Simulation summary

DFT-r2SCAN gives Si substituting for Co at the Σ9 (221)[1-10] symmetric tilt grain boundary in fluorite CoSi2 (0.79 solute atoms per nm²) a shortest Si-Co distance of 2.36 Å, a shortest Si-Si distance of 2.36 Å, a Bader charge of the Si solute of -0.24 e and an expansion normal to the boundary, relative to the clean one of 0.03 Å.